Calculated properties

With MACE-MPA-0 (machine-learned potential), we obtain for ZrTaAlC (space group #156) a bulk modulus B_0 of 152 GPa.
Calculations on Li2Mg (space group #63) (at the lattice parameters of Li2In) with r²SCAN yield a bulk modulus B_0 of 29 GPa.
Calculations on BeCd4Se2Te3 (space group #8) (uniaxial strain ∥ [001]: -1%) with PET-OMAD-S+D3(BJ) (machine-learned potential) yield an E_strained − E_unstrained of 0.274 meV atom⁻¹ and a tension-positive uniaxial stress of -0.296 GPa.
With GGA-PBE, we obtain for WIrO6 (space group #123) (biaxially strained by +0.5% in the (100) plane) an average DOS within approximately ±0.2 eV of the Fermi level of 0.408 states/eV per atom, an E_strained − E_unstrained of 0.730 meV atom⁻¹ and a mean in-plane stress σ_∥ (positive = tensile) of 1.945 GPa.